Calculated properties

Calculations on the Ag interstitial in Ni2Si (Pnma) with RPBE on r2SCAN geometries (remark: not checked against measurements; the whole cell distorts, so it may depend on the cell's size; it pushes an atom of Ni off its site) yield a solution energy (against bulk Ag) of 4.27 eV. With transition-state theory on PBEsol, we obtain for a lone Pt adatom at a square-microfaceted A step on Ru(0001) (remark: the same calculation in r2SCAN+rVV10 missed its lab check on barriers) a rate per path of descending the step by a hop (25 °C) of 3.3 s⁻¹, a rate per path of descending the step by a hop (100 °C) of 750 s⁻¹, a rate per path of descending the step by a hop (250 °C) of 370000 s⁻¹ and a rate per path of descending the step by a hop (400 °C) of 1.1e+07 s⁻¹. Calculations on an ordered monolayer of the thiol C10H5F17S (R-SH → RS* + H*, R = 1H,1H,2H,2H-perfluorodecyl, H* on a surface anion) on bare GaN(10-10) (2.43 molecules per nm², 2 per cell) with rev-vdW-DF2 (remark: this kind of calculation missed its lab check) yield a monolayer thickness (from the uncoated surface's top atom to the molecules', not counting H) of 10.7 Å. Calculations on rutile TiO2 codoped with 1 Ga_Ti and 1 Sb_Ti per 16 f.u. (most stable configuration found, relaxed to zero stress, Fmm2, undistorted rutile axes a ≤ b, single-domain at 0 K, fixed strain) with GGA-PBEsol (remark: the same calculation in r2SCAN+rVV10 missed its lab check; a very soft mode makes the permittivity uncertain along one axis; functionals disagree over twofold along one direction; the cell is polar, so this may be a frozen ferroelectric's response; its symmetry isn't settled; undoped rutile TiO2 comes out much too soft) yield a mean static permittivity of 1880, a static permittivity along a of 2000, a static permittivity along b of 2000 and a static permittivity along c of 1650. With r²SCAN, we obtain for an In atom (bonded to 6 O; to 5 O without the defect; 3.50 Å from the defect) at interstitial H (charge -1; as a hydroxyl; nearest metals Zn at 2.2 Å, In at 2.4 Å, In at 2.5 Å, In at 2.7 Å and In at 3.1 Å) in amorphous InZnO_x (In/Zn = 5/1) (remark: not checked against measurements; a learned potential made the glass; the structure isn't a minimum in HSE06; it may ionize in a larger cell; metals trap two of the electrons, and in HSE06 such forms are almost never as stable as charge +1; includes a lasting rearrangement of the glass; without the cell's charged background, about 0.2 eV higher per unit of positive charge; with the core hole its sign may differ) an initial-state In 1s binding-energy shift (relative to its element's mean in the defect-free film) of -0.13 eV and an initial-state In 1s binding-energy shift (relative to the same atom without the defect) of -0.54 eV. Calculations on the recoil ejection of GeCl from the surface of Cl-terminated Si0.5Ge0.5(100)-(2×1) (one Cl per dimer atom) (7.903 eV of recoil energy imparted along the outward normal to the entire GeCl moiety, attached via 3 Ge–Si bonds with its Ge lying 2.09 Å beneath the topmost atom, 1.22 nm² simulation cell, 0 K, single run) with r2SCAN molecular dynamics yield a force pulling the GeCl back (at 14.89 fs) of 3.08 eV/Å, a force pulling the GeCl back (at 30.23 fs) of 4.07 eV/Å, a force pulling the GeCl back (at 47.64 fs) of 2.85 eV/Å, a force pulling the GeCl back (at 72.06 fs) of 1.33 eV/Å, a force pulling the GeCl back (at 95.91 fs) of 1.16 eV/Å and a force pulling the GeCl back (at 127.71 fs) of 0.91 eV/Å. Calculations on an Re atom occupying an W site in amorphous W64B20N16 (averaged over the different sites) with RPBE on r2SCAN geometries (remark: not checked against measurements; a learned potential made the glass) yield a substitution energy (against bulk Re and bulk W) of -0.06 eV. Calculations on the antipolar Pbca phase of HfO2 with Sc and P substituted on 9.38% and 9.38% of the cation sites, respectively (fully relaxed, single Hf26Sc3P3O64 SQS) with r2SCAN+rVV10 yield a mean Bader charge of Sc of 2.14 e, a mean Bader charge of Hf of 2.72 e, a mean Bader charge of P of 3.85 e and a mean Bader charge of O of -1.39 e. With HSE06 on r2SCAN+rVV10 geometries, we obtain for In-doped wurtzite GaN with In on 16.7% of cation sites ((0001)-oriented film at -1% biaxial strain, single Ga40In8N48 special quasirandom structure, lowest unconstrained polarization-switching path found for 48 formula units) (remark: not checked against measurements) a switching barrier of 114.6 meV per formula unit. With HSE06-D3(BJ)//r2SCAN+rVV10, we obtain for the reaction Hf* + 4 Cl* + 4 CH3COOH(g) → Hf vacancy + Hf(CH3COO)4(g) + 4 HCl(g) at a top Hf atom (originally bonded to 4 O and 3 Cl) on chlorinated monoclinic HfO2(-111) surface at a Cl coverage of 9.2 nm⁻² (1.31 nm² supercell) (remark: r2SCAN+rVV10 missed its lab check on which materials etch; includes the strain of a crowded layer; may include a rearrangement of the surface) an overall reaction energy per atom removed of 1.74 eV. Calculations on [Ag(CH2N5)2]− in water (linear, singlet, ligand bound by 2 ring N; ligand, in any protonation state: 5-aminotetrazolate) with ωB97M-V/SMD//B3LYP-D4 with 12 explicit outer waters yield a total intrinsic atomic orbital charge on the outer waters of -0.43 e. With binary-encounter-Bethe (BEB) theory on G0W0 levels//ωB97X-D3(BJ), we obtain for gaseous Ga(SiCl3)Cl2 (name: dichloro(trichlorosilyl)gallium) (remark: not checked against measurements) a total electron-impact ionization cross section at 100 eV of 20.8 Å², a total electron-impact ionization cross section at 200 eV of 16.3 Å², a total electron-impact ionization cross section at 500 eV of 9.58 Å² and a total electron-impact ionization cross section at 1000 eV of 5.85 Å². Calculations on the reaction O-Ta(NMe2)2(OH)2* + H2O → O-Ta(NMe2)(OH)3* + HNMe2 (co-reactant's ligand exchange; following O-H* + Ta(NMe2)5 → O-Ta(NMe2)4* + HNMe2 and then O-Ta(NMe2)4* + H2O → O-Ta(NMe2)3(OH)* + HNMe2 and then O-Ta(NMe2)3(OH)* + H2O → O-Ta(NMe2)2(OH)2* + HNMe2; the grafted Ta is bonded to one O and one OH of the surface) on low-cristobalite SiO2(101) carrying 4.9 single (Q³) SiOH groups per 100 Å² (cell area 1.63 nm²) with r2SCAN+rVV10 yield a highest occupied level of the slab (before the step, relative to vacuum) of -5.55 eV, a lowest unoccupied level of the slab (before the step, relative to vacuum) of -1.94 eV and a change in the cell's outward dipole (at the transition state, from the surface before the step) of 0.20 e Å. With r2SCAN molecular dynamics, we obtain for one impact of a neutral 25 eV Ar atom on β-Si3N4(0001) with OH and NH coverages of 6.0 and 6.0 nm⁻² (incident along the normal, on a line that passes 1.51 Å from H 1.1 Å above the top and 0.44 Å from H 0.5 Å above the top, slab temperature 0 K, depth below the host's uppermost atom (above it counts as negative)) (remark: one trajectory, not a mean) a depth of the projectile (at 39.9 fs) of -0.54 Å, a depth of the projectile (at 59.6 fs) of -0.07 Å, a depth of the projectile (at 94 fs) of -0.70 Å, a depth of the projectile (at 122.6 fs) of -1.75 Å, a depth of the projectile (at 149.9 fs) of -2.93 Å and a depth of the projectile (at 177.1 fs) of -4.15 Å. With HSE06//r2SCAN+rVV10, we obtain for the removal of one surface atom as SiCl(g) on Si(111), with one OH on each top Si atom, after replacing 5.2 OH per nm² by Cl (1.15 nm² cell) (remark: not checked against measurements; an upper bound) a removal energy (at the easiest site found, with any ligands taken from the surface) of 6.06 eV. Calculations on GaAs (110) surface, bare before adsorption, with 17.7 × 10¹⁴ F atoms/cm² adsorbed (1.35 nm² supercell) with r2SCAN+rVV10 (remark: a rebuilt layer, which a real surface needn't reach) yield a mean Bader charge before the modification (lifted surface Ga bonded to 6 F of the added atoms) of 0.68 e and a mean Bader charge after the modification (lifted surface Ga bonded to 6 F of the added atoms) of 2.21 e. With r2SCAN ΔSCF on r2SCAN+rVV10 geometries, we obtain for a Cl atom (in AlClHO; bonded to Al; accepting an H bond from O) of the adsorbed product of the step O-AlMeCl* + H2O → O-AlCl(OH)* + CH4 (earlier: AlMe2Cl monomer binds at O-H and loses Me as CH4) on hydroxylated hexagonal La2O3(0001) surface at a coverage of 10.0 OH nm⁻² (adsorbate coverage of 0.83 per nm²) (remark: not checked against measurements; one of several forms of this termination; the surface is metastable, as it has a lower form; the product may have lower forms) an initial-state part of the Cl 2p3/2 shift (relative to Cl bonded to Al in gaseous AlMe2Cl) of -1.29 eV. Calculations on a surface Al atom (bonded to 3 N, and to N of the adsorbate; level with the adsorbate-free surface's top heavy atom; Al-N 1.80 to 1.89 Å, Al-adsorbate N 2.00 Å; one of 3 alike) beside reacted Ta(NMe2)5 (split into C8H24N4Ta (on Al and N) and C2H6N (on Al)) on bare, unpassivated (10-10) AlN (adsorbate coverage of 0.59 per nm²) with PBEsol ΔSCF on r2SCAN+rVV10 geometries (remark: its lab check passed, but had no case like this; other products may be lower) yield a core-level Al 2p3/2 binding-energy shift (relative to the substrate's own line) of 0.13 eV. Calculations on one Cd atom on free-standing pristine monolayer 1T-TiS2 with HSE06+rVV10 on r2SCAN+rVV10 geometries (remark: the same calculation in r2SCAN+rVV10 missed its lab check) yield a binding energy (at its deepest site, against the free atom, positive if bound) of 0.37 eV and an energy relative to the free atom (at the transition state for passing through) of 2.45 eV. With GGA-PBEsol, we obtain for perovskite SrZrO3 with 1 Y and 1 Nb both substituting for Zr per 8 formula units (lowest-energy configuration found, zero stress, space group P-1, pseudocubic axes with a ≤ b ≤ c) (remark: the same calculation in r2SCAN+rVV10 missed its lab check) a soft-mode frequency along a of 66 cm-1, a soft-mode frequency along b of 78 cm-1, a soft-mode frequency along c of 146 cm-1, a soft-mode share of the ionic permittivity along a of 0.20, a soft-mode share of the ionic permittivity along b of 0.37 and a soft-mode share of the ionic permittivity along c of 0.16. With PBEsol ΔSCF on HSE06 geometries, we obtain for a Si atom (bonded to 2 O at 1.64 to 1.66 Å, 1 Si at 2.31 Å and 1 Ge at 2.33 Å; bonded to the added O; 0.8 Å into the Si0.5Ge0.5 from the Si0.5Ge0.5/SiO2 interface at the channel's upper face) at a Si dangling bond (backed by one Ge, one O and one Si) with added OH (charge 0; 0.2 Å into the amorphous SiO2 from the Si0.5Ge0.5/SiO2 interface at the channel's upper face) in a stack of HfO2/SiO2 gate stack on Si0.5Ge0.5(001) biaxially strained to Si (remark: atoms' shifts narrowly missed their lab check; one small model of the interface; the alloy is an ordered stand-in; the frozen core made Si's shifts 12% too large in test molecules) a core-level Si 2p binding-energy shift (relative to the mean line inside the Si0.5Ge0.5 without the defect) of 1.30 eV, an initial-state part of the Si 2p shift (relative to the mean line inside the Si0.5Ge0.5 without the defect) of 0.54 eV and a final-state (screening) part of the Si 2p shift (relative to the mean line inside the Si0.5Ge0.5 without the defect) of 0.76 eV. With harmonic transition-state theory on optB88-vdW//rev-vdW-DF2, we obtain for the reaction PFO* → PF* + O* on Co(0001) (remark: the same calculation in rev-vdW-DF2 missed its lab check on barriers) a log10 of the forward rate constant in s⁻¹ (200 °C) of 4.9, a log10 of the forward rate constant in s⁻¹ (300 °C) of 6.3, a log10 of the forward rate constant in s⁻¹ (400 °C) of 7.2 and a log10 of the backward rate constant in s⁻¹ (300 °C, per site at unit coverages) of 4.3. With ωB97M-V//ωB97X-D3(BJ), we obtain for the gas-phase dissociative ionization e⁻ + GeMe3(dmp) → GeMe3 + dmp⁺ (rearranged) + 2 e⁻ (dmp: 3-dimethylaminopropyl) (remark: not checked against measurements) a thermochemical threshold energy at 0 K of 8.27 eV. Calculations on an O atom (bonded to 3 In; 1.67 Å from the defect) at interstitial H (charge -1; as a hydroxyl; nearest metals In at 2.5 Å, In at 2.6 Å, In at 2.7 Å, In at 2.8 Å and In at 2.9 Å) in a-In2O3 with r²SCAN (remark: such values missed their lab check; a learned potential made the glass; it may ionize in a larger cell; metals trap two of the electrons, and in HSE06 such forms are almost never as stable as charge +1; includes a lasting rearrangement of the glass) yield a quadrupole coupling C_Q of ¹⁷O of 3.48 MHz and a field-gradient asymmetry η of 0.63. With optB86b-vdW, we obtain for a 6-layer stack of MoS2 in AbA CaC BcB CaC AbA BcB stacking (sites lettered from the bottom, anions in capitals) (remark: not checked against measurements) a mean electrostatic potential at layer 2's atoms minus layer 1's (from the bottom) of 66.5 mV, a mean electrostatic potential at layer 3's atoms minus layer 2's (from the bottom) of 58.4 mV, a mean electrostatic potential at layer 4's atoms minus layer 3's (from the bottom) of -58.4 mV, a mean electrostatic potential at layer 5's atoms minus layer 4's (from the bottom) of -59.5 mV and a mean electrostatic potential at layer 6's atoms minus layer 5's (from the bottom) of -66.5 mV. Calculations on a Zn atom (bonded to 4 O; 3.47 Å from the defect) at interstitial H (charge -1; as a hydroxyl; nearest metals Zn at 2.5 Å, Ga at 2.7 Å, Zn at 2.7 Å, In at 2.9 Å and In at 2.9 Å) in amorphous In-Ga-Zn oxide (In:Ga:Zn = 2:1:3) with r²SCAN (remark: such values missed their lab check; a learned potential made the glass; it may ionize in a larger cell; metals trap two of the electrons, and in HSE06 such forms are almost never as stable as charge +1; includes a lasting rearrangement of the glass) yield a quadrupole coupling C_Q of ⁶⁷Zn of 29.2 MHz and a field-gradient asymmetry η of 0.72. With r2SCAN on r2SCAN+rVV10 geometries, we obtain for a surface Ge atom (bonded to 3 Ge, and to Cl of the adsorbate; 1.7 Å below the adsorbate-free surface's top heavy atom) beside reacted HCl (split into Cl (on Ge) and H2O (with OH from the slab, with no bond to the surface)) on Ge(100)-2×1 surface saturated with H–Ge–Ge–OH dimers, all oriented the same way within a row (adsorbate coverage of 0.78 per nm²) (remark: other products may be lower) a Bader charge of Ge (ground state) of 0.42 e and a Bader charge of Ge (with the core hole, counting its charge) of 0.17 e. With HSE06 on r2SCAN geometries, we obtain for a Zn atom (bonded to 4 O; 3.88 Å from the defect) at an O vacancy (charge 0; the missing O was bonded to 1 In, 2 Ga and 1 Zn; nearest metals In at 1.6 Å, Ga at 2.0 Å, Zn at 2.1 Å, Ga at 2.2 Å and Zn at 3.6 Å) in amorphous In-Ga-Zn oxide (In:Ga:Zn = 1:3:2) (remark: such values missed their lab check; a learned potential made the glass) a quadrupole coupling C_Q of ⁶⁷Zn of -19.3 MHz. Calculations on the polar Pca2₁ phase of Hf0.5Zr0.5O2 with 12.5 cat.% Sc and compensating vacancies on 3.12% of O sites ((111)-oriented film at -2% biaxial strain, single Hf14Zr14Sc4O62 special quasirandom structure, lowest unconstrained polarization-switching path found for 32 formula units) with r2SCAN+rVV10 (remark: the polar phase is strongly distorted) yield a volume per cation site (at the transition state) of 32.95 Å³ and a calculated band gap (at the transition state) of 4.23 eV. With LAK on r2SCAN geometries, we obtain for an O atom (bonded to 1 In and 2 Ga; 3.32 Å from the defect) at an O vacancy (charge +2; the missing O was bonded to 3 Ga; nearest metals Ga at 1.9 Å, Ga at 1.9 Å, Ga at 2.0 Å, Ga at 3.5 Å and Ga at 3.6 Å) in amorphous In-Ga oxide (In:Ga = 1:5) (remark: such values missed their lab check; a learned potential made the glass) a quadrupole coupling C_Q of ¹⁷O of 5.31 MHz. With HSE06 on r2SCAN geometries, we obtain for an interstitial Ti in p-OSG (SiCOH), CH3/Si = 2/3 (charge state +2, E_F at midgap, averaged over the lowest-energy site of each cell) (remark: not checked against measurements; the glass is a bond-switching model) a solution energy (against a free Ti atom) of -2.95 eV. Calculations on Mg:ZrO2 in the antipolar Pbca phase, 6.25 cation% Mg, with compensating V_O on 3.12% of O sites (in-plane cell vectors of the polar phase's (111) plane scaled by +2% biaxial strain, own orientation of lowest energy, one special quasi-random Zr30Mg2O62 cell) with HSE06 on r2SCAN+rVV10 geometries (remark: not checked against measurements) yield an energy relative to the monoclinic film of 19.7 meV per formula unit.